First-principles data

Q: What does DD-PBE0 on HSE06 geometries give for a pair made of Ba substituting for Hf and Nb substituting for Hf (Ba_Hf–Nb_Hf) in baddeleyite-type hafnia (charge 0, spin 1/2, about C1 symmetry, nucleus: Nb with 7 O at 1.82 to 2.28 Å, part of the defect, 4.68 Å from the atom with the most spin) (remark: not checked against measurements; this charge is never the stable one)?
A: The ⁹³Nb NQCC is 93.8 MHz.